NiWO4 (P2/c), +3% biaxial strain in the (100) plane | r2SCAN (remark: not the ground state) | lowest optical phonon at the zone centre (negative if imaginary): 84.91 cm⁻¹
tetragonal HfTiCu$_{4}$In$_{2}$ (P4/mmm, no. 123) | PBEsol (remark: without LO-TO splitting) | highest zone-center phonon: 232 cm-1
IrPtAl2 (P4/mmm) | HSE06 | density of states within about 0.2 eV of the Fermi level: 0.164 states/eV per atom | mean Fermi velocity: 12.78 10⁵ m/s | shear modulus (Hill average): 116.3 GPa | Young's modulus (Hill average): 298.9 GPa | elastic constant C11: 367.7 GPa | elastic constant C12: 181.3 GPa
MgCu2SbS4 (I-42m) | r²SCAN+SOC (remark: doubtful: it includes the strain energy of another functional's geometry) | formation energy: -0.6 eV/atom
cubic Ba$_{2}$HfZrO$_{6}$ (Fm$\bar{3}$m, no. 225), ε$_{biax}$ = -3% in the (001) plane, all other strains zero | MACE-MPA-0+D3(BJ) (machine-learned potential) | energy relative to the unstrained cell: 36.73 meV/atom | mean in-plane stress, positive in tension: -14.31 GPa
VSbO5 (P4/nmm) | r2SCAN | hole mass (harmonic mean over directions): 1.789 m_e
orthorhombic Mg$_{2}$CdZnTe$_{4}$ (Pmm2, no. 25) | r²SCAN+D3(BJ)-ATM | calculated smallest direct gap: 2.076 eV
cubic Ni$_{4}$In$_{5}$Sn$_{3}$ (P$\bar{4}$3m, no. 215) | HISS | density of states within about 0.4 eV of the Fermi level: 0.239 states/eV per atom
macedonite (PTO), under biaxial strain of +2% in the (100) plane | HISS | calculated band gap: 3.7 eV
tetragonal CaMgZn$_{2}$Al (I$\bar{4}$m2, no. 119) | SOGGA | density of states within about 0.2 eV of the Fermi level: 0.490 states/eV per atom
orthorhombic Au$_{3}$TaSe$_{2}$Te$_{2}$ (Cmm2, no. 35) | r2SCAN | lowest optical phonon at the zone centre (negative if imaginary): 28.99 cm⁻¹ | mean lattice thermal conductivity at 300 K: 1.017 W/(m K) | mean lattice thermal conductivity at 300 K with a single isotope of each element: 1.018 W/(m K)
La3Pt6Cu2Au (C2/m) | PBEsol | volume: 18 Å³/atom